First-principles data

Within r2SCAN+rVV10, Cu4Ga3AlTe8 (P-4) is found to have a ΔEf of -0.34 eV atom⁻¹. LaRuSi3 (I4mm) was studied in r2SCAN, where its ΔEf equals -0.73 eV atom⁻¹. Mg2TeO5 (Cmcm) was studied in HSE06, where its ΔEf equals -1.94 eV atom⁻¹. Within r2SCAN, Al3Ru2Fe (Cmmm, no. 65) is found to have a ΔEf of -0.60 eV atom⁻¹. Within r2SCANh, Sn7Al16ZnO32 (Pm, no. 6) is found to have a ΔEf of -2.69 eV atom⁻¹. Within r2SCAN, Al6Rh8RbTe2 (P4/mmm, no. 123) is found to have a ΔEf of -0.99 eV atom⁻¹. Within r2SCAN0, Y3Cs2BO4N2 (R-3m, no. 166) is found to have a ΔEf of -2.47 eV atom⁻¹. Al4ThC4 (I4/m, no. 87) was studied in r2SCAN, where its ΔEf equals -0.33 eV atom⁻¹.